At the RPBE on r2SCAN geometries level, substitutional zinc on an tantalum site in a-Ni<sub>50</sub>Ta<sub>50</sub> (mean over sites) (remark: not checked against measurements; a learned potential made the glass; only 2 sites gave a value; sites were chosen for an easy hop of the host's atom) shows an attractive interaction energy with a neighbouring Ta vacancy (negative if repulsive) of -0.02 eV and a vacancy exchange barrier with a neighboring Ta vacancy of 0.20 eV. According to RPBE on r2SCAN geometries, substitutional zinc on an tantalum site in a-TaN (mean over sites) (remark: not checked against measurements; a learned potential made the glass; only 1 site gave a value; sites were chosen for an easy hop of the host's atom) has an attractive interaction energy with a neighbouring Ta vacancy (negative if repulsive) of 0.37 eV. At the RPBE on r2SCAN geometries level, substitutional yttrium on an tantalum site in a-TaC (mean over sites) (remark: not checked against measurements; a learned potential made the glass; some hops differ from the host atom's; sites were chosen for an easy hop of the host's atom) shows an attractive interaction energy with a neighbouring Ta vacancy (negative if repulsive) of 0.67 eV. According to r2SCAN, substitutional boron on an tantalum site in a-Ta<sub>75</sub>Si<sub>25</sub> (mean over sites) (remark: not checked against measurements; a learned potential made the glass; some hops differ from the host atom's; sites were chosen for an easy hop of the host's atom) has an attractive interaction energy with a neighbouring Ta vacancy (negative if repulsive) of 0.00 eV and a difference in vacancy-mediated diffusion activation energy from Ta self-diffusion, taken as barrier difference less vacancy binding energy of 0.64 eV. According to RPBE on r2SCAN geometries, substitutional boron on an tantalum site in a-Ni<sub>50</sub>Ta<sub>50</sub> (mean over sites) (remark: not checked against measurements; a learned potential made the glass; some hops differ from the host atom's; only 1 site gave a value; sites were chosen for an easy hop of the host's atom) has an attractive interaction energy with a neighbouring Ta vacancy (negative if repulsive) of -0.24 eV. According to RPBE on r2SCAN geometries, substitutional palladium on an tantalum site in a-Cu<sub>50</sub>Ta<sub>50</sub> (mean over sites) (remark: not checked against measurements; a learned potential made the glass; only 2 sites gave a value; sites were chosen for an easy hop of the host's atom) has an attractive interaction energy with a neighbouring Ta vacancy (negative if repulsive) of -0.08 eV and a vacancy exchange barrier with a neighboring Ta vacancy of 0.60 eV. At the RPBE on r2SCAN geometries level, Zn on Ta's site in amorphous Ru50Ta50 (mean over sites) (remark: not checked against measurements; a learned potential made the glass; only 2 sites gave a value; sites were chosen for an easy hop of the host's atom) shows an attractive interaction energy with a neighbouring Ta vacancy (negative if repulsive) of 0.05 eV and a vacancy exchange barrier with a neighboring Ta vacancy of 0.23 eV. At the r2SCAN level, Pt on Ta's site in amorphous Ta75Si25 (mean over sites) (remark: not checked against measurements; a learned potential made the glass; sites were chosen for an easy hop of the host's atom) shows an attractive interaction energy with a neighbouring Ta vacancy (negative if repulsive) of 0.18 eV, a vacancy exchange barrier with a neighboring Ta vacancy of 0.97 eV and a difference in vacancy-mediated diffusion activation energy from Ta self-diffusion, taken as barrier difference less vacancy binding energy of 0.31 eV.